Calculations on an O atom (bonded to 2 In and 2 Zn; 3.10 Å from the defect) at interstitial H (charge -1; as H on metal; nearest metals Zn at 1.6 Å, Zn at 1.7 Å, Zn at 3.0 Å, Ga at 3.1 Å and Zn at 3.2 Å) in amorphous InGaZnO4 with r2SCAN meta-GGA (remark: not checked against measurements; a learned potential made the glass; usually not the lowest form at this charge; without the cell's charged background, about 0.2 eV higher per unit of positive charge; with the core hole its sign may differ) yield an initial-state O 1s core-level binding energy shift relative to the O average in the defect-free film of -0.38 eV and an initial-state ΔBE(O 1s) vs. the same atom without the defect of 0.00 eV.